Calculations on β-phase Ga2O3 (C2/m) at a doping level of 1.6×10²¹ cm⁻³ (Zr substituting for 4.17% of the Ga atoms) (periodic array of neutral dopants, site beside 6 O, at the undoped r2SCAN lattice, a competing form, moved to the site beside 4 O, site symmetry m) with r2SCAN (remark: not checked against measurements) yield an energy relative to the preferred form with site symmetry m of 0.78 eV, an average first-shell distance around zirconium of 1.953 Å, a shortest bond length around Zr of 1.939 Å, a d_max(Zr–NN) of 1.976 Å and an off-site displacement of the zirconium atom of 0.14 Å.